Simulation summary

When interstitial Co in 3C-SiC (space group F-43m) (in the growth that favours it most) is calculated with r2SCAN with HSE06 band edges, the ΔEf(q = +3) with the Fermi energy at the VBM is 3.06 eV, the ΔEf(q = +2) with the Fermi energy at the VBM is 3.51 eV, the ΔEf(q = +1) with the Fermi energy at the VBM is 3.60 eV, the ΔEf(q = 0) with the Fermi energy at the VBM is 5.01 eV and the ΔEf(q = -1) with the Fermi energy at the VBM is 6.82 eV.

When V_Ti in Ba3O12SrTi4 (space group I4mm) (growth conditions giving the lowest defect formation energy) is calculated with r2SCAN with HSE06 band edges (remark: further charges may be stable; By its imaginary polar vibration the perfect crystal would distort at 0 K, and these numbers are for the undistorted form), the ΔEf(q = +2) with the Fermi energy at the VBM is 3.42 eV, the ΔEf(q = +1) with the Fermi energy at the VBM is 3.73 eV, the ΔEf(q = 0) with the Fermi energy at the VBM is 4.76 eV, the ΔEf(q = -1) with the Fermi energy at the VBM is 5.90 eV, the ΔEf(q = -2) with the Fermi energy at the VBM is 7.49 eV and the ΔEf(q = -4) with the Fermi energy at the VBM is 8.57 eV.

We ran r2SCAN+rVV10 with HSE06 band edges on In_Bi in BiIn3Te6 (space group P2_1/m) (growth conditions giving the lowest defect formation energy) (remark: further charges may be stable) and found that its ΔEf(q = -1) with the Fermi energy at the VBM is 0.61 eV and its ΔEf(q = -2) with the Fermi energy at the VBM is 0.62 eV.

When N on O's site in brookite TiO2 (space group Pbca) (site 8c at 0.18 0.51 0.35, in the growth that favours it most) is calculated with r2SCAN with HSE06 band edges (remark: further charges may be stable), the ΔEf(q = +3) with the Fermi energy at the VBM is -2.77 eV, the ΔEf(q = +2) with the Fermi energy at the VBM is -0.89 eV, the ΔEf(q = +1) with the Fermi energy at the VBM is 0.90 eV, the ΔEf(q = 0) with the Fermi energy at the VBM is 2.46 eV and the ΔEf(q = -1) with the Fermi energy at the VBM is 4.07 eV.

When P_Si in sanbornite (BaO5Si2) (growth conditions giving the lowest defect formation energy) is calculated with r2SCAN with HSE06 band edges, the ΔEf(q = +1) with the Fermi energy at the VBM is -2.70 eV and the ΔEf(q = -1) with the Fermi energy at the VBM is 7.56 eV.

We ran r2SCAN with HSE06 band edges on Al_Sn in stannite-type CdCu2Se4Sn (growth conditions giving the lowest defect formation energy) and found that its ΔEf(q = 0) with the Fermi energy at the VBM is 0.68 eV and its ΔEf(q = -1) with the Fermi energy at the VBM is 0.71 eV.

When N_S in C2N2S2Sr (space group C2/c) (host decomposition products as atomic reservoirs) is calculated with r2SCAN with HSE06 band edges, the ΔEf(q = +1) with the Fermi energy at the VBM is 1.29 eV, the ΔEf(q = 0) with the Fermi energy at the VBM is 1.95 eV and the ΔEf(q = -1) with the Fermi energy at the VBM is 3.65 eV.

When V_Sr in O4SrY2 (space group Cmcm) (growth conditions giving the lowest defect formation energy) is calculated with r2SCAN with HSE06 band edges (remark: further charges may be stable), the ΔEf(q = +2) with the Fermi energy at the VBM is 2.90 eV, the ΔEf(q = +1) with the Fermi energy at the VBM is 2.81 eV, the ΔEf(q = 0) with the Fermi energy at the VBM is 3.81 eV, the ΔEf(q = -1) with the Fermi energy at the VBM is 4.70 eV and the ΔEf(q = -2) with the Fermi energy at the VBM is 6.21 eV.